Calculated properties

1. trigonal Sc₂Ge₂Se₅ in P3̄m1, #164: LDA heat of formation -1.03 eV atom⁻¹
2. trigonal W₃ReS₄Se₄ in P3m1, #156: PBE+D3(BJ) heat of formation -0.63 eV atom⁻¹
3. tetragonal bismuth ruthenium oxide BiRuO₃ in P4mm, #99: rev-vdW-DF2 heat of formation -1.00 eV atom⁻¹
4. ZnHgSTe in R3m: PBEsol heat of formation -0.33 eV atom⁻¹
5. orthorhombic CuGe₃Te₄ in Cmmm, #65: PBE heat of formation -0.03 eV atom⁻¹
6. monoclinic manganese bromide MnBr₂ in C2/m, #12: rev-vdW-DF2 heat of formation -0.97 eV atom⁻¹ [experiment: MnBr2 (P-3m1): formation enthalpy -92 kcal/mol (298 K, from Mn(s) and liquid Br2, evaluated from literature data)]
7. monoclinic ordered Sc₀.₆In₀.₄N in C2/m, #12: PBEsol heat of formation -1.16 eV atom⁻¹
8. monoclinic GeBiSbTe₄ in C2/m, #12: MACE-MPA-0 (machine-learned potential) heat of formation -0.04 eV atom⁻¹
9. monoclinic Ir₂PtNiAl₄ intermetallic in Pm, #6: r2SCAN (remark: doubtful: it includes the strain energy of another functional's geometry) heat of formation -0.85 eV atom⁻¹
10. orthorhombic ordered Sn₀.₅Ge₀.₅S in Pmn2₁, #31: LDA (remark: doubtful: it includes the strain energy of another functional's geometry) heat of formation -0.45 eV atom⁻¹
11. TiTaAlC in P63mc: PET-MAD-S 1.6 (machine-learned potential) heat of formation -0.75 eV atom⁻¹
12. orthorhombic tantalum niobium oxide TaNbO₅ in Pmm2, #25: PBE heat of formation -2.79 eV atom⁻¹
13. monoclinic ordered NbAs₀.₂₅P₀.₇₅ in C2, #5: LDA heat of formation -1.02 eV atom⁻¹
14. TaTiW2 in Pmmm: vdW-DF heat of formation -0.02 eV atom⁻¹
15. orthorhombic tungsten niobium carbide W₂NbC₃ in Immm, #71: AM05 (remark: doubtful: it includes the strain energy of another functional's geometry) heat of formation -0.08 eV atom⁻¹
16. Hf3TiS8 in Cmmm: PBEsol heat of formation -1.20 eV atom⁻¹